Calculated properties

Calculations on C3Hf3Mo2N3W (P31m, trigonal) with DFT (PBE) (remark: doubtful: it includes the strain energy of another functional's geometry) yield a mixing enthalpy with respect to P3m1 HfMoCN and P3m1 HfWCN of -1.495 meV atom⁻¹.